Simulation summary

When the gas-phase dissociation SiHClI → SiHCl + I is calculated with ωB97M-V//ωB97X-D3(BJ) (remark: not checked against measurements), the bond dissociation energy at 0 K is 1.71 eV.
When F atom loss from gaseous OsO$_{2}$F$_{2}$ to form OsO$_{2}$F is calculated with B2GP-PLYP-D3(BJ)//ωB97X-D3(BJ) (remark: not checked against measurements), the bond dissociation energy at 0 K is 3.39 eV.
We ran ωB97M-V//ωB97X-D3(BJ) on bond scission in a free ZnF(NH$_{2}$) molecule to form ZnF and NH$_{2}$ (remark: not checked against measurements) and found that its bond dissociation energy at 0 K is 3.52 eV.
We ran ωB97M-V//ωB97X-D3(BJ) on the gas-phase dissociation Fe(CO)3(NCMe) → Fe(CO)3 + MeCN (NCMe: acetonitrile) (remark: not checked against measurements) and found that its bond dissociation energy at 0 K is 1.16 eV.
When the gas-phase dissociation SnOF → SnO + F is calculated with PBE0-D3(BJ)//ωB97X-D3(BJ) (remark: not checked against measurements), the bond dissociation energy at 0 K is 3.08 eV.
We ran ωB97M-V//ωB97X-D3(BJ) on the gas-phase dissociation SnCl2(AsH3) → SnCl(AsH3) + Cl (remark: not checked against measurements) and found that its bond dissociation energy at 0 K is 3.99 eV.
When H atom loss from gaseous CHBr$_{2}$ to form CBr$_{2}$ is calculated with PBE0-D3(BJ)//ωB97X-D3(BJ) (remark: not checked against measurements), the bond dissociation energy at 0 K is 3.82 eV.
When I atom loss from gaseous TiCl$_{2}$I to form TiCl$_{2}$ is calculated with r2SCAN-D4//ωB97X-D3(BJ) (remark: not checked against measurements), the bond dissociation energy at 0 K is 3.23 eV.
We ran PBE0-D3(BJ)//ωB97X-D3(BJ) on the gas-phase dissociation IrI3 → IrI2 + I (remark: not checked against measurements; includes a large, rough spin-orbit shift; a ground state's spin is unsure) and found that its bond dissociation energy at 0 K is 1.47 eV.
When the gas-phase dissociation HfCl(OMe)2 → HfCl(OMe) + OCH3 is calculated with r2SCAN-D4//ωB97X-D3(BJ) (remark: not checked against measurements; the spin-orbit correction may lower a closed shell slightly too much), the bond dissociation energy at 0 K is 5.17 eV.
We ran PBE0-D3(BJ)//ωB97X-D3(BJ) on the gas-phase dissociation Ti(OMe) → Ti + OCH3 (remark: not checked against measurements; a ground state's spin is unsure) and found that its bond dissociation energy at 0 K is 4.12 eV.
When the gas-phase dissociation GeBrI3 → GeBrI2 + I is calculated with ωB97M-V//ωB97X-D3(BJ) (remark: not checked against measurements), the bond dissociation energy at 0 K is 2.23 eV.
When the gas-phase dissociation SiCl4(NHMe2) → SiCl3(NHMe2) + Cl is calculated with PBE0-D3(BJ)//ωB97X-D3(BJ) (remark: not checked against measurements), the bond dissociation energy at 0 K is 4.09 eV.
When the gas-phase dissociation SnMe3(CH2Ph) → SnMe2(CH2Ph) + CH3 is calculated with ωB97M-V//ωB97X-D3(BJ) (remark: not checked against measurements), the bond dissociation energy at 0 K is 2.95 eV.
We ran r2SCAN-D4//ωB97X-D3(BJ) on the gas-phase dissociation TiCl2(NH3) → TiCl(NH3) + Cl (remark: not checked against measurements; a ground state's spin is unsure) and found that its bond dissociation energy at 0 K is 5.11 eV.
We ran B2GP-PLYP-D3(BJ)//ωB97X-D3(BJ) on F atom loss from gaseous C$_{5}$F$_{12}$ to form CF$_{3}$CF$_{2}$CFCF$_{2}$CF$_{3}$ (parent molecule: perfluoropentane) (remark: not checked against measurements) and found that its bond dissociation energy at 0 K is 4.71 eV.
When bond scission in a free Rh(CO)(N$_{2}$) molecule to form Rh(CO) and N$_{2}$ is calculated with r2SCAN-D4//ωB97X-D3(BJ) (remark: not checked against measurements), the bond dissociation energy at 0 K is 1.00 eV.
We ran r2SCAN-D4//ωB97X-D3(BJ) on I atom loss from gaseous BClI to form BCl (remark: not checked against measurements) and found that its bond dissociation energy at 0 K is 2.33 eV.
We ran PBE0-D3(BJ)//ωB97X-D3(BJ) on the gas-phase dissociation Te2 → Te + Te (parent molecule: ditellurium) (remark: not checked against measurements) and found that its bond dissociation energy at 0 K is 2.57 eV.
When the gas-phase dissociation Rh(EtCp)2 → Rh(EtCp) + EtCp is calculated with ωB97M-V//ωB97X-D3(BJ) (remark: not checked against measurements), the bond dissociation energy at 0 K is 3.78 eV.
We ran B2GP-PLYP-D3(BJ)//ωB97X-D3(BJ) on bond scission in a free P(CF$_{3}$)$_{3}$ molecule to form P(CF$_{3}$)$_{2}$ and CF$_{3}$ (remark: not checked against measurements) and found that its bond dissociation energy at 0 K is 2.83 eV.
We ran ωB97M-V//ωB97X-D3(BJ) on the gas-phase dissociation Sb(CF3)Cl2 → SbCl2 + CF3 (remark: not checked against measurements) and found that its bond dissociation energy at 0 K is 2.31 eV.
When the gas-phase dissociation AsMe2(NCO) → AsMe(NCO) + CH3 is calculated with ωB97M-V//ωB97X-D3(BJ) (remark: not checked against measurements), the bond dissociation energy at 0 K is 2.71 eV.
We ran CCSD(T)//ωB97X-D3(BJ) on the gas-phase dissociation SiF3(OSiH3) → SiF3 + SiH3O (remark: not checked against measurements) and found that its bond dissociation energy at 0 K is 6.30 eV.